crystal & case & theory & average Z*_Born(N) for directions perpendicular to c [e] & mean Z*zz of N (z ∥ c) [e] \\
\hline
wurtzite GaN with Mg on 16.7% of the cation sites and Si on 16.7% of the cation sites & (0001) film at -2% biaxial strain, one quasi-random Ga32Mg8Si8N48 cell & r2SCAN+rVV10 & -2.57 & -2.71 \\